1. bare Cu(111), reaction SiH2(NEt2)2 → C8H21N2Si* + H* (by C-H scission; SiH2(NEt2)2 = bis(diethylamino)silane), 1.48 nm² cell: optB88-vdW//r²SCAN+rVV10 (remark: not checked against measurements) reaction energy (from the separated reactants to the adsorbed products) -0.37 eV
2. third activated complex of the reaction in which H₃PO₄ splits the germanium–oxygen bond of Ge(OH)₃-OGeH₃ (a cluster mimicking GeO₂) in aqueous solution, 3 further explicit waters, etchant at 1 mol/L, associative path; at this point: Ge-O breaks: ωB97M-V/SMD//B3LYP-D4 Ge-O Wiberg bond order (bond to the leaving group) 0.16, intrinsic atomic orbital charge on the central Ge 1.76 e, intrinsic atomic orbital charge on the leaving O -0.83 e